Calculated properties

GaVO4 (gallium vanadate) (Cmmm) / hybrid DFT (HSE06) / density 5.238 g/cc / average nearest-neighbor distance 1.862 Å / a-axis lattice constant 6.244 Å / b 6.582 Å / cell parameter along the c axis 2.849 Å / V-site bond length averaged over the 6 nearest neighbours 1.859 Å
potassium mercury bromide (KHgBr3) (Pm-3m) / DFT (LDA) / bulk modulus B0 34 GPa
Mn5Fe2Pt3 (P4/mmm) / DFT-PBEsol / near-Fermi-level density of states (DOS, window half-width ≈ 0.2 eV) 0.755 states/eV per atom / spin polarisation near the Fermi level 40.51 % / maximum local spin moment 3.711 μB
YNiPb intermetallic (P63/mmc) / hybrid DFT (HSE06) / cell volume per atom 21.2 Å³ per atom
VAu intermetallic (P4/mmm) / DFT (r2SCAN) (remark: not the ground state; doubtful) / near-Fermi-level density of states (DOS, window half-width ≈ 0.2 eV) 1.217 states/eV per atom / average Fermi velocity 3.564 10⁵ m/s
Mn6PtPd intermetallic (Fm-3m) / DFT-PBEsol / spin polarisation near the Fermi level 13.11 % / maximum local spin moment 0.445 μB
copper gallium antimonide (Cu6GaSb) (Pmm2) / DFT-PBEsol / bulk modulus B0 134 GPa
molybdenum rhenium sulfide (MoReS4) (P21/m), pressurized to 8 GPa / r²SCAN+rVV10 / near-Fermi-level density of states (DOS, window half-width ≈ 0.4 eV) 0.268 states/eV per atom
TaCoPtAl (F-43m) / PBEsol+DMFT / maximum long-time d-shell magnetic moment in the paramagnetic phase 0.857 μB / maximum instantaneous local moment of a d shell 1.535 μB / ratio of the quasiparticle effective mass to the band mass 1.998
As2Sb2S3Te3 (P2/m) / r²SCAN+D3(BJ) / As-site bond length averaged over the 6 nearest neighbours 2.758 Å
Mn3NbFe2 (P4/mmm) / SevenNet-0 (machine-learned potential) (remark: doubtful: it relaxed to a cell whose proportions differ from the given one's by over 8%) / c44 81.62 GPa / Poisson's ratio (Hill) 0.357 / longitudinal wave speed cL in a polycrystal 5.945 km/s / polycrystalline shear wave velocity 2.805 km/s / Debye temperature ΘD from the average sound velocity 408.4 K
AlOBr (aluminum oxybromide) (Pmmn) / DSH / calculated band-gap energy 6.89 eV
Ca2Au2Ga3Al (Cm) / optB88-vdW / near-Fermi-level density of states (DOS, window half-width ≈ 0.2 eV) 0.306 states/eV per atom
MgMnCu4Zn2 intermetallic (P4/mmm) / DFT (r2SCAN) / total magnetic moment per atom 0.00 Bohr magnetons per atom
V3C2 (Cmcm) / DFT-PBEsol / density 6.174 g/cc / average nearest-neighbor distance 1.987 Å / a-axis lattice constant 2.901 Å / b 9.298 Å / cell parameter along the c axis 7.055 Å / V-site bond length averaged over the 4 nearest neighbours 2.073 Å
magnesium lutetium nickel phosphide (MgLuNi2P2) (P-3m1) / DFT-PBEsol / bulk modulus B0 111 GPa
tantalum molybdenum carbide (Ta2Mo4C3) (C2/m), ε_biax = -2.4% in the (001) plane, all other strains zero / DFT (r2SCAN) / average nearest-neighbor distance 2.103 Å / shortest C nearest-neighbour distance 2.087 Å / longest C bond length in the first coordination shell 2.139 Å
K2PdHg2Cl8 (C2/m) / DFT-PBEsol / E_f -1.09 eV atom⁻¹
MgCdZn2O4 (R3m), +1% biaxial strain in the (11-20) plane / DFT (LDA) / harmonic mean of the directional hole effective masses 0.542 m_e / ΔE vs. the undeformed cell 1.548 meV atom⁻¹ / half-trace of the in-plane stress tensor (compression negative) 2.032 GPa
FeCoIn intermetallic (I4mm) / WC / orbital moment of the most magnetic element 0.084 μB
vanadium germanide (VGe) (P213) / r²SCAN+SOC / E_f -0.26 eV atom⁻¹
CrIr2Zn intermetallic (P4/mmm) / DFT (r2SCAN) / cell volume per atom 13.3 Å³ per atom
W2Ir4CuNi intermetallic (P4/nmm) / MACE-MPA-0 (machine-learned potential) / c44 163.3 GPa / Poisson's ratio (Hill) 0.308 / longitudinal wave speed cL in a polycrystal 5.215 km/s / polycrystalline shear wave velocity 2.747 km/s / Debye temperature ΘD from the average sound velocity 378.8 K
TiNiAgAl intermetallic (F-43m) / DFT (r2SCAN) / near-Fermi-level density of states (DOS, window half-width ≈ 0.2 eV) 0.529 states/eV per atom / average Fermi velocity 2.342 10⁵ m/s
Mg4Rh2PtAu intermetallic (R-3m) / MS2 / near-Fermi-level density of states (DOS, window half-width ≈ 0.2 eV) 0.149 states/eV per atom
strontium lithium oxide (SrLi2O2) (I41/amd) / hybrid DFT (HSE06) / calculated band-gap energy 4.65 eV
TeAsBr (P3m1), at the lattice parameters of TeAsI / HSE06+D3 / calculated band-gap energy 1.51 eV
PbHg2SeTe2 (Cm) / OFR2 / electron band mass 0.18 m_e
gallium palladium telluride (GaPd6Te) (P4/mmm) / DFT-PBEsol / near-Fermi-level density of states (DOS, window half-width ≈ 0.2 eV) 0.581 states/eV per atom / G_VRH 49.89 GPa / Hill Young's modulus EH 136.7 GPa / c11 223.3 GPa / c12 146.9 GPa / c13 152.9 GPa
calcium cobalt nickel germanide (CaCoNiGe2) (I-4m2), -3% biaxial strain parallel to (001) / HSEsol / total magnetic moment per atom 0.22 Bohr magnetons per atom
C4H14F2CoN2O6 (P21/c) / HISS / cell volume per atom 8.5 Å³ per atom
indium bismuth niobium oxide (InBiNb2O8) (I-4) / CHGNet 0.3.0+D3(BJ) (machine-learned potential) / minimum optical phonon frequency ω_min at the Γ point (imaginary modes negative) 80.24 1/cm